{"compound": "O-site F in amorphous In-Ga mixed oxide ([In]:[Ga] = 3:1)", "system": "at an O site originally bonded to Ga at 1.93 Å, In at 2.14 Å, In at 2.16 Å, In at 2.27 Å", "method": "DFT-r2SCAN", "remark": "a learned potential made the glass; not checked against measurements; one site in one model; in a larger cell the conduction band may take its electrons", "transition level below conduction band (+1/-1) [eV]": -1.39}
{"compound": "tetragonal polymorph of ZrO2 (P42/nmc) with 6.25% of its cation sites taken by Ba and 6.25% by Mo", "system": "stress-free, one quasi-random Zr28Ba2Mo2O64 cell", "method": "DFT-r2SCAN", "remark": "not checked against measurements; the tetragonal cell is distorted, and is tetragonal only on average", "mean optical permittivity": 5.09}
{"compound": "CHCHCHCCHCH* → CHCHCHC* + C2H2* on Ru(10-11)", "method": "RPBE//rev-vdW-DF2", "activation barrier from the adsorbed reactant [eV]": 0.70}
{"compound": "α-cristobalite SiO2(101) with 4.9 single silanols per nm²", "system": "surface O atom (bonded to Si, and to Zr of the adsorbate; 0.4 Å below the adsorbate-free surface's top heavy atom) beside the adsorbed product of the step O-Zr(NMe2)3* + H2O → O-Zr(NMe2)2(OH)* + HNMe2 (earlier: Zr(NMe2)4 binds at O-H and loses NMe2 as HNMe2), coverage 0.61 per nm²", "method": "r²SCAN+rVV10", "remark": "the product may have lower forms", "bond length O-Si [Å]": 1.61, "bond length O-Zr (to the adsorbate) [Å]": 1.97}
{"compound": "reaction Cu(OAc)(g) + e⁻ → Cu⁻(g) + OAc(g)", "method": "PBE0-D3(BJ)//ωB97X-D3(BJ)", "remark": "not checked against measurements", "thermochemical threshold energy at 0 K [eV]": 2.08}
{"compound": "aqueous cleavage of the Si-N bond of Si(OH)3-NHSiH3 (a cluster model of silicon nitride) by H2O2 (keeping its O-O bond)", "system": "3 further explicit waters, etchant at 1 mol/L, associative path", "method": "ωB97M-V/SMD//B3LYP-D4", "remark": "this method missed its lab check", "Gibbs energy of the reactant complex relative to the separated reactants (25 °C) [kJ/mol]": 18.1, "Gibbs energy of the first intermediate relative to the separated reactants (adduct, 25 °C) [kJ/mol]": 90.4, "Gibbs energy of the second intermediate relative to the separated reactants (adduct, 25 °C) [kJ/mol]": 23.3, "Gibbs energy of the third transition state relative to the separated reactants (Si-N breaks, 25 °C) [kJ/mol]": 36.7, "Gibbs energy of the product complex relative to the separated reactants (25 °C) [kJ/mol]": 3.1}
{"compound": "bare CoSi2(111) slab whose topmost trilayer is Si–Co–Si", "system": "N atom (bonded to 2 C and Hf, and to Si of the surface; one of 3 alike) of intact adsorbed Hf(NEtMe)4, coverage 0.91 per nm²", "method": "r²SCAN ΔSCF on r²SCAN+rVV10 geometries", "remark": "not checked against measurements", "core-level N 1s binding-energy shift (relative to N bonded to 2 C and Hf in gaseous Hf(NEtMe)4, after adding the adsorbate-free surface's work function) [eV]": 1.38, "initial-state part of the N 1s shift (relative to N bonded to 2 C and Hf in gaseous Hf(NEtMe)4, after adding the adsorbate-free surface's work function) [eV]": 3.44, "final-state (screening) part of the N 1s shift (relative to N bonded to 2 C and Hf in gaseous Hf(NEtMe)4, after adding the adsorbate-free surface's work function) [eV]": -2.06}
{"compound": "F⁻-induced Ge–Si bond scission in the SiGe model cluster GeH2(OH)-SiH3 in water", "system": "3 further explicit waters, etchant at 1 mol/L, an alternative to the lowest path found, direct path with no adduct", "method": "PBE0-D3(BJ)/SMD//B3LYP-D4", "remark": "this method missed its lab check; rough, as a constrained structure stands in for a saddle; ωB97M-V's barriers for Ge and SiGe are far above those from measured etch rates", "Gibbs energy barrier at 25 °C (largest rise from the reactants or any minimum reached first) [kJ/mol]": 139.8}
{"compound": "ZnInGaO4", "space_group": "R3m, #160", "system": "point defect Mg_Zn, ordered model, neutral, averaged over directions", "method": "r²SCAN + T-matrix and Boltzmann transport", "remark": "this method missed its lab check; the real, disordered material conducts heat much less well", "lattice thermal conductivity at 300 K (1e17 defects/cm³) [W/(m K)]": 24.8, "lattice thermal conductivity at 300 K (1e18 defects/cm³) [W/(m K)]": 24.7, "lattice thermal conductivity at 300 K (1e19 defects/cm³) [W/(m K)]": 24.6, "lattice thermal conductivity at 300 K (1e20 defects/cm³) [W/(m K)]": 23.4, "lattice thermal conductivity at 300 K (1e21 defects/cm³) [W/(m K)]": 18.3}
{"compound": "wurtzite AlN", "space_group": "P6_3mc, #186", "system": "point defect C_i, charge +2, C3v symmetry, local vibrational mode: the only one, mainly a stretch of N-C", "method": "DFT-r2SCAN", "share of the mode's kinetic energy (on the defect's C)": 0.56, "share of the mode's kinetic energy (on an N 1.19 Å from the defect's C)": 0.43, "angle of the motion from the c axis (for the defect's C) [degrees]": 0}
{"compound": "amorphous In-Zn mixed oxide with a molar In-to-Zn ratio of 1:3", "system": "O atom (neighbours Zn at 1.98 Å (which has 3 O), Zn at 2.06 Å (4 O), In at 2.16 Å (5 O), Zn at 2.21 Å (4 O); 1.69 Å from the defect) at an O vacancy (charge +1; the missing O was bonded to 1 In and 3 Zn; nearest metals Zn at 1.6 Å, In at 2.1 Å, Zn at 2.1 Å, Zn at 2.5 Å and Zn at 3.1 Å)", "method": "DFT-r2SCAN", "remark": "a learned potential made the glass; it may ionize in a larger cell; this form is never the stable one in HSE06", "net s spin on the atom (in its PAW sphere) [electrons]": 0.007, "net p spin on the atom (in its PAW sphere) [electrons]": 0.046}
{"compound": "reaction Sb(CF3)2(g) + e⁻ → Sb(CF3)⁻(g) + CF3(g)", "method": "r²SCAN-D4//ωB97X-D3(BJ)", "remark": "not checked against measurements", "thermochemical threshold energy at 0 K [eV]": 0.26}